Calculated properties

rock-salt PbTe (space group Fm-3m), neutral Te vacancy, 32-atom cell, Te-rich | GGA-PBE (remark: doubtful: it includes the strain energy of another functional's geometry) | formation enthalpy 1.8 eV
W4SeS7 (space group Cm), neutral S vacancy (site 3 of 7), 24-atom cell, from the pure elements | GGA-PBE (remark: doubtful: it includes the strain energy of another functional's geometry) | formation enthalpy 3.0 eV
orthorhombic Hf3Zr3Al2N2 (hafnium zirconium aluminum nitride) (space group Amm2), neutral antisite aluminum on the hafnium sublattice (Al_Hf) (14-fold site), 30-atom cell, from the pure elements | GGA-PBE (remark: doubtful: it includes the strain energy of another functional's geometry) | formation enthalpy 1.4 eV
Mg2Zn3O5 (space group R3m), neutral O vacancy (site 2 of 5), 30-atom cell, from the pure elements | WC (remark: doubtful: it includes the strain energy of another functional's geometry) | formation enthalpy 5.6 eV
Al2NP (space group P3m1), neutral P vacancy, under -2% of biaxial strain in the (0001) plane (on the ordered crystal's own axes), 36-atom cell, from the pure elements | LAK (remark: doubtful: it includes the strain energy of another functional's geometry) | formation enthalpy 0.8 eV
rhombohedral VTaC2 (vanadium tantalum carbide) (space group R-3m), neutral vacancy on the vanadium sublattice (v_V), 28-atom cell, from the pure elements | r²SCAN | formation enthalpy 4.5 eV
trigonal SiGe (space group P3m1), neutral hydrogen interstitial (H_i), 32-atom cell, Ge-rich | rSCAN (remark: doubtful: it includes the strain energy of another functional's geometry) | formation enthalpy 1.8 eV
monoclinic Al3BP4 (space group Cm), neutral vacancy on the aluminum sublattice (V_Al) (site 2 of 3), 32-atom cell, from the pure elements | PBE+D3(BJ) (remark: doubtful: it includes the strain energy of another functional's geometry) | formation enthalpy 3.3 eV
GeSb2Se2Te2, neutral vacancy on the germanium sublattice (V_Ge) in a sheet, 28-atom cell, from the pure elements | LDA | formation enthalpy 1.2 eV
tetragonal In2GaAlN4 (indium gallium aluminum nitride) (space group I-42m), neutral antisite gallium on the aluminum sublattice (Ga_Al), 32-atom cell, from the pure elements | GGA-PBE | formation enthalpy 1.8 eV
tetragonal HgZn4As3 (mercury zinc arsenide) (space group P4/mmm), neutral mercury self-interstitial (Hg_i), 32-atom cell, from the pure elements | GGA-PBEsol | formation enthalpy 1.8 eV
PbSi5C6 (space group Pm), neutral Si-on-C antisite (site 3 of 6), 24-atom cell, from the pure elements | GGA-PBEsol | formation enthalpy 3.7 eV
δ-Pd2Al3, neutral antisite aluminum on the palladium sublattice (Al_Pd), 30-atom cell, Al-rich | TPSS (remark: doubtful: it includes the strain energy of another functional's geometry) | formation enthalpy 0.2 eV
trigonal GaAl5N3As3 (space group P3m1), neutral nitrogen self-interstitial (N_i), 48-atom cell, from the pure elements | PBE+D4 (remark: doubtful: it includes the strain energy of another functional's geometry) | formation enthalpy 1.9 eV
orthorhombic Al4TaNb3O16 (aluminum tantalum niobium oxide) (space group Immm), neutral antisite niobium on the aluminum sublattice (Nb_Al) (site 2 of 2), 24-atom cell, from the pure elements | GGA-PBEsol | formation enthalpy 1.4 eV
trigonal Pt3TeSe5 (space group P3m1), neutral vacancy on the selenium sublattice (V_Se) (site 5 of 5), 36-atom cell, from the pure elements | PET-MAD-S 1.6 (machine-learned potential) (remark: doubtful: it includes the strain energy of another functional's geometry) | formation enthalpy 2.0 eV
rhombohedral SnGeSTe (space group R3m), neutral antisite sulfur on the tellurium sublattice (S_Te), 28-atom cell, from the pure elements | GGA-PBE | formation enthalpy -0.2 eV
hexagonal YAuO2 (yttrium gold oxide) (space group P63/mmc), neutral vacancy on the gold sublattice (V_Au), under -1.5% of biaxial strain in the (0001) plane, 32-atom cell, from the pure elements | r²SCAN (remark: doubtful: it includes the strain energy of another functional's geometry) | formation enthalpy 1.5 eV
orthorhombic WMoSi4 (tungsten molybdenum silicide) (space group Cmmm), neutral vacancy on the tungsten sublattice (V_W), 48-atom cell, from the pure elements | r²SCAN | formation enthalpy 3.5 eV
tetragonal CaPd2P2 (calcium palladium phosphide) (space group I4/mmm), neutral vacancy on the phosphorus sublattice (V_P), 25-atom cell, from the pure elements | PET-OMAD-S (machine-learned potential) | formation enthalpy 2.0 eV
W3MoO12 (space group P4), neutral W vacancy (site 3 of 3), 32-atom cell, from the pure elements | GGA-PBEsol (remark: doubtful: it includes the strain energy of another functional's geometry) | formation enthalpy 17.1 eV
Ge3Si3N8 (space group Pm), neutral N vacancy (site 2 of 8), 28-atom cell, from the pure elements | PET-OMat-S (machine-learned potential) | formation enthalpy 3.5 eV
tetragonal PbS2 (lead sulfide) (space group I4/mcm), neutral vacancy on the lead sublattice (V_Pb), 24-atom cell, S-rich | PET-OMAD-S (machine-learned potential) | formation enthalpy 0.5 eV
galena (PbS) (space group Fm-3m), neutral S vacancy, 32-atom cell, S-rich | SevenNet-0 (machine-learned potential) | formation enthalpy 1.5 eV
Pt3Ag (space group Cmmm), neutral Ag vacancy, under +0.5% of biaxial strain in the (110) plane, 32-atom cell, Pt-rich | PET-OMAD-S (machine-learned potential) | formation enthalpy 1.2 eV
tetragonal BaSrTi2O6 (barium strontium titanium oxide) (space group P4mm), neutral vacancy on the titanium sublattice (V_Ti) (6-fold site), 40-atom cell, from the pure elements | PET-OMat-S (machine-learned potential) | formation enthalpy 14.0 eV
hexagonal MnB2 (manganese boride) (space group P6/mmm), neutral nitrogen interstitial (N_i), 24-atom cell, B-rich | vdW-DF-cx (remark: doubtful: it includes the strain energy of another functional's geometry) | formation enthalpy 4.6 eV
Mo2Se3Te (space group P3m1), neutral H interstitial, 24-atom cell, from the pure elements | PBE+D3(BJ) | formation enthalpy 1.0 eV
SrPd2Ge2 (space group I4/mmm), neutral Ge vacancy, 25-atom cell, from the pure elements | PET-OMAD-S (machine-learned potential) | formation enthalpy 2.0 eV
β-MoSi2, neutral hydrogen interstitial (H_i), 27-atom cell, Si-rich | LDA (remark: doubtful: it includes the strain energy of another functional's geometry) | formation enthalpy 1.5 eV
rhombohedral Zr6CN3 (space group R3), neutral antisite carbon on the nitrogen sublattice (C_N) (site 3 of 3), 30-atom cell, from the pure elements | r²SCAN | formation enthalpy 2.1 eV
W3Mo (space group Cmmm), neutral C interstitial, 36-atom cell, W-rich | r²SCAN | formation enthalpy 1.7 eV